Computed values

compound; space group; theory; volume [Å³ per atom]
MoZrC2; R-3m; DFT-PBE; 11.5